DFT results

Within r²SCAN, gallium(III) arsenide [F-43m, #216] (uniaxial deformation normal to the (110) planes, Poisson effect suppressed) (remark: not checked against measurements) is found to have a theoretical strength in uniaxial strain, taken at the first true-stress peak of 14.8 GPa, a critical engineering strain ε_c at peak tensile stress of 24 % and an ideal strength normalized by the longitudinal modulus of 0.104.

Within CCSD(T) with measured sublimation enthalpies and rev-vdW-DF2's formation energy of the solid, the reaction MoOCl4(g) + 5/2 Si2H6(g) → MoSi2(s) + 2 SiCl2(g) + SiO(g) + 15/2 H2(g) is found to have a heat of reaction at 298 K (ΔH) of -2.07 eV.

Within LC-ωPBE-D3(BJ)/SMD//B3LYP-D4, H3PO4-induced splitting of Ga(OH)2(H2O)-AsH2 (GaAs model cluster) at its Ga–As bond under aqueous conditions (pathway with the entering group first bound to the metal, at 1 M etchant with 3 more explicit waters) (remark: this method missed its lab check; the change with temperature is unreliable; the metal has fewer neighbors than in many solids, so may react far more easily than its film; the metal may hold too few waters; ωB97M-V's barriers on metals are below measured ones) is found to have a log10 of the reaction rate per bond in 1/s from the Eyring equation at 80 °C with 1 M etchant of 4.3 and a log10 of the reaction rate per bond in 1/s from the Eyring equation at 160 °C with 1 M etchant of 5.8.

Within transition-state theory on r2SCAN+rVV10, a single adsorbed Ir atom on Ir(111) surface-alloyed with Ru to 25% of the top layer (remark: not checked against measurements; the added element's arrangement is assumed) is found to have a per-path rate constant for hopping in the lowest-barrier direction at 25 °C of 780000 s⁻¹, a per-path rate constant for hopping in the lowest-barrier direction at 100 °C of 1.6e+07 s⁻¹, a per-path rate constant for hopping in the lowest-barrier direction at 250 °C of 4.7e+08 s⁻¹ and a per-path rate constant for hopping in the lowest-barrier direction at 400 °C of 3.1e+09 s⁻¹.

the aqueous cleavage of the Si-O bond of SiF3-OSO2OH (a cluster model of SiO2 in sulfuric acid) by water (3 further explicit waters, in pure water, associative path) was studied in ωB97M-V/SMD//B3LYP-D4 (remark: this method missed its lab check), where its free energy of the pre-reaction complex with respect to the isolated reactants at 25 °C equals -54.0 kJ mol⁻¹, its Gibbs energy of activation Δ‡G for TS1 measured from the isolated reactants (formation of the Si-O bond, 25 °C) equals -41.8 kJ mol⁻¹, its relative free energy ΔG of the adduct IM1 at 25 °C (separated reactants taken as zero) equals -58.4 kJ mol⁻¹, its ΔG of TS2 vs. separated reactants (H transfer, 25 °C) equals -43.2 kJ mol⁻¹, its Gibbs free energy change from the separated reactants to the second intermediate, an adduct, at 25 °C equals -72.6 kJ mol⁻¹ and its relative Gibbs energy of TS3 (Si-O scission, 25 °C, separated reactants = 0) equals -56.7 kJ mol⁻¹.

Within r²SCAN, missing oxygen atom in the amorphous InGaZnO4 network (168-atom supercell, sample 7) (remark: a learned potential made the glass; not checked against measurements; corrected for the glass's own relaxation) is found to have a long-range E_m from the lowest-energy site in the +2 charge state of 1.35 eV.

Within r2SCAN+rVV10 with HSE06 band edges, a zinc interstitial in h-boron nitride [P6_3/mmc, #194] (remark: a lower state may be missing; an unsure finite-size correction; the host's gap may be too narrow) is found to have a (2+/+) thermodynamic transition level above the valence band edge of 2.19 eV and a (2+/+) thermodynamic transition level below the conduction band edge of 3.32 eV.

Within ωB97M-V//ωB97X-D3(BJ), fragmentation of a free RuCl molecule into Ru⁺ + Cl⁻ by inelastic electron scattering (remark: not checked against measurements; an atom's spin-orbit lowering may be too small) is found to have a reaction threshold energy from thermochemistry at 0 K of 7.24 eV.